DFT results

GaHgNi (P4_2/mmc) was studied in PET-OMat-S (machine-learned potential), where its second-order elastic constant C11 equals 122.5 GPa, its second-order elastic constant C12 equals 41.15 GPa, its second-order elastic constant C13 equals 73.72 GPa, its second-order elastic constant C33 equals 147.9 GPa, its second-order elastic constant C44 equals -6.28 GPa and its max. Γ phonon freq. (computed cell) equals 219.9 1/cm.